First-principles data

Task: estimate the rVV10 result for BN2Sb (C2/m, No. 12) (-1.2% biaxial strain in the (100) plane).
Answer: strain-induced change in total energy 4.815 meV atom⁻¹ and avg. in-plane stress (+ = tension) -4.634 GPa

Task: estimate the CHGNet 0.3.0 (machine-learned potential) result for Hf2N5Ti3 (R-3m, No. 166) (-1% biaxial strain in the (0001) plane).
Answer: strain-induced change in total energy 1.567 meV atom⁻¹ and avg. in-plane stress (+ = tension) -2.426 GPa

Task: estimate the Stillinger-Weber (force field) result for CdHgSe2 (P-4m2, No. 115) (-4.5% biaxial strain in the (001) plane).
Answer: strain-induced change in total energy 29.66 meV atom⁻¹ and avg. in-plane stress (+ = tension) -3.912 GPa

Q: What does GGA-PBEsol give for rutile-type silicon dioxide (+1.2% shear strain between [100] and [001])?
A: The strain-induced change in total energy is 0.836 meV atom⁻¹ and the shearing stress is 2.806 GPa.

Task: estimate the SevenNet-l3i5 (machine-learned potential) result for Ag7Cu5SbSn3 (Pmm2, No. 25) (+1.12% shear strain between [001] and [010]).
Answer: strain-induced change in total energy 0.046 meV atom⁻¹ and shearing stress 0.079 GPa

Task: estimate the PET-OMat-S (machine-learned potential) result for MgCoTi2O6 (R3) (+2.4% uniaxial strain along [1-100]).
Answer: strain-induced change in total energy 3.971 meV atom⁻¹ and stress along the uniaxial loading direction (positive for tension) 4.998 GPa

Q: What does SevenNet-0 (machine-learned potential) give for HfN4Ti3 (P4/mmm, No. 123) (+1% biaxial strain in the (001) plane)?
A: The strain-induced change in total energy is 4.322 meV atom⁻¹ and the avg. in-plane stress (+ = tension) is 6.619 GPa.

Q: What does GGA-PBEsol give for cubic tungstic oxide (+2.4% biaxial strain in the (001) plane, other dimensions held)?
A: The strain-induced change in total energy is 30.72 meV atom⁻¹ and the avg. in-plane stress (+ = tension) is 14.34 GPa.

Q: What does CHGNet 0.3.0 (machine-learned potential) give for Co3Fe (Pmm2, No. 25) (+1% biaxial strain in the (001) plane)?
A: The strain-induced change in total energy is 1.059 meV atom⁻¹ and the avg. in-plane stress (+ = tension) is 1.439 GPa.

Task: estimate the rigid-ion Morse (force field) result for Ge3O8Si (R-3, No. 148) (-2.4% biaxial strain in the (0001) plane).
Answer: strain-induced change in total energy 16.91 meV atom⁻¹ and avg. in-plane stress (+ = tension) -13.35 GPa

Task: estimate the PET-MAD-S 1.6 (machine-learned potential) result for CdHg2Mg2Te5 (I-4m2, No. 119) (-1.5% biaxial strain in the (110) plane).
Answer: strain-induced change in total energy 1.429 meV atom⁻¹ and avg. in-plane stress (+ = tension) -0.491 GPa

Task: estimate the r2SCAN meta-GGA result for AgAuSn3 (C2, No. 5) (+3% uniaxial strain along [100]) (remark: doubtful).
Answer: strain-induced change in total energy 2.853 meV atom⁻¹